Within r²SCAN, hexagonal YRuP in P6̄2m is found to have a resistivity from phonons at 300 K (in the basal plane) of 258.5 μΩ cm, an electron-phonon coupling constant λ of 0.389 and an electrons' mean free path at 300 K of 6.227 nm.

Ti4InSiC2 in P-6m2 was studied in r²SCAN, where its resistivity from phonons at 300 K (in the basal plane) equals 18.41 μΩ cm, its resistivity from phonons at 300 K (along c) equals 40.54 μΩ cm, its electron-phonon coupling constant λ equals 0.276 and its electrons' mean free path at 300 K equals 9.223 nm.

hexagonal Ni₆Ge₂Si in P6̄2m (ε_biax = +2% in the (0001) plane) was studied in PBEsol, where its resistivity from phonons at 300 K (in the basal plane) equals 15.56 μΩ cm, its resistivity from phonons at 300 K (along c) equals 11.15 μΩ cm, its electron-phonon coupling constant λ equals 0.201 and its electrons' mean free path at 300 K equals 12.28 nm.

trigonal Ti₃VC₂As₂ in P3m1 was studied in r²SCAN, where its resistivity from phonons at 300 K (in the basal plane) equals 68.14 μΩ cm, its resistivity from phonons at 300 K (along c) equals 67.37 μΩ cm, its electron-phonon coupling constant λ equals 0.692 and its electrons' mean free path at 300 K equals 2.775 nm.

AgNi2In in P63/mmc (on the lattice of MgNi2In) was studied in PBEsol, where its resistivity from phonons at 300 K (in the basal plane) equals 13.68 μΩ cm, its resistivity from phonons at 300 K (along c) equals 12.16 μΩ cm, its electron-phonon coupling constant λ equals 0.314 and its electrons' mean free path at 300 K equals 8.212 nm.

Within PBEsol, hexagonal Ti₂Si in P6̄2m is found to have a resistivity from phonons at 300 K (in the basal plane) of 65.72 μΩ cm, a resistivity from phonons at 300 K (along c) of 12.93 μΩ cm, an electron-phonon coupling constant λ of 0.171 and an electrons' mean free path at 300 K of 8.377 nm.

Within PBEsol, hexagonal TaAu₃ in P6̄m2 is found to have a resistivity from phonons at 300 K (in the basal plane) of 11.50 μΩ cm, a resistivity from phonons at 300 K (along c) of 19.62 μΩ cm, an electron-phonon coupling constant λ of 0.375 and an electrons' mean free path at 300 K of 9.297 nm.

Sc2TeS in P63/mmc (-3.6% biaxial strain in the (0001) plane) was studied in PBEsol, where its resistivity from phonons at 300 K (in the basal plane) equals 16.24 μΩ cm, its resistivity from phonons at 300 K (along c) equals 24.60 μΩ cm, its electron-phonon coupling constant λ equals 0.109 and its electrons' mean free path at 300 K equals 21.15 nm.

trigonal Ga₃AlN₃P in P3m1 was studied in PBEsol (remark: doubtful), where its resistivity from phonons at 300 K (in the basal plane) equals 28.50 μΩ cm, its resistivity from phonons at 300 K (along c) equals 36.66 μΩ cm, its electron-phonon coupling constant λ equals 0.166 and its electrons' mean free path at 300 K equals 37.05 nm.

Within r²SCAN, WCu2Ag in P4/mmm (on the lattice of WPd2Ag) is found to have a resistivity from phonons at 300 K (in the basal plane) of 15.59 μΩ cm, a resistivity from phonons at 300 K (along c) of 28.83 μΩ cm, an electron-phonon coupling constant λ of 0.422 and an electrons' mean free path at 300 K of 7.524 nm.

Within r²SCAN, hexagonal W₂RuN in P6̄m2 is found to have a resistivity from phonons at 300 K (in the basal plane) of 30.20 μΩ cm, a resistivity from phonons at 300 K (along c) of 38.53 μΩ cm, an electron-phonon coupling constant λ of 0.721 and an electrons' mean free path at 300 K of 3.760 nm.

Within r²SCAN, Y3CoAl3Sn2 in P-62m is found to have a resistivity from phonons at 300 K (in the basal plane) of 31.61 μΩ cm, a resistivity from phonons at 300 K (along c) of 33.23 μΩ cm, an electron-phonon coupling constant λ of 0.233 and an electrons' mean free path at 300 K of 9.642 nm.

Within r²SCAN, hexagonal HfTiAsP in P6₃mc is found to have a resistivity from phonons at 300 K (in the basal plane) of 27.00 μΩ cm, a resistivity from phonons at 300 K (along c) of 41.92 μΩ cm, an electron-phonon coupling constant λ of 0.169 and an electrons' mean free path at 300 K of 9.946 nm.

Within PBEsol, orthorhombic PtPd₂Zn in Pmmm is found to have a resistivity from phonons at 300 K (in the basal plane) of 13.24 μΩ cm, a resistivity from phonons at 300 K (along c) of 11.98 μΩ cm, an electron-phonon coupling constant λ of 0.423 and an electrons' mean free path at 300 K of 6.522 nm.

LaZnGa3 in I4mm was studied in r²SCAN, where its resistivity from phonons at 300 K (in the basal plane) equals 18.40 μΩ cm, its resistivity from phonons at 300 K (along c) equals 47.94 μΩ cm, its electron-phonon coupling constant λ equals 0.333 and its electrons' mean free path at 300 K equals 10.78 nm.

Within r²SCAN, tetragonal Zr₂NbSi₂ in P4/mbm is found to have a resistivity from phonons at 300 K (in the basal plane) of 13.89 μΩ cm, a resistivity from phonons at 300 K (along c) of 15.48 μΩ cm, an electron-phonon coupling constant λ of 0.172 and an electrons' mean free path at 300 K of 14.02 nm.